Calculated properties

With RPBE//rev-vdW-DF2, we obtain for the reaction Al(CH3)2Cl* → Al(CH3)2* + Cl* on Al/Sc-terminated Al3Sc(111) precovered with 8.6 CH3 per nm² (1.16 nm² cell) an E_TS relative to the gas-phase reactant of 2.24 eV.
Calculations on (100) cleavage with H occupying interstitial sites on the fracture plane in gallium oxide (C2/m, No. 12) (β-gallia-type structure, axes b < c < a, β = 104°, 5.64 H per nm² or 1 per primitive cell of the plane, neutral cell, cut between atomic planes 1.83 Å apart, with O outermost on both sides) with r²SCAN (remark: on a k-mesh that may miss the band edges) yield a calculated E_g with the two halves rigidly pulled apart by 0.25 Å of 0.00 eV, a calculated E_g with the two halves rigidly pulled apart by 0.34 Å of 0.00 eV, a calculated E_g with the two halves rigidly pulled apart by 0.45 Å of 0.00 eV, a calculated E_g with the two halves rigidly pulled apart by 0.65 Å of 0.00 eV, a calculated E_g with the two halves rigidly pulled apart by 0.9 Å of 0.00 eV and a calculated E_g with the two halves rigidly pulled apart by 1.4 Å of 0.00 eV.